rev-vdW-DF2 predicts that the reaction CH3O* → HCHO* + H* on Si/Ti-terminated C54-TiSi2(131) (axes a < b < c) (remark: not checked against measurements) has a reaction energy (each species adsorbed separately) of 0.45 eV.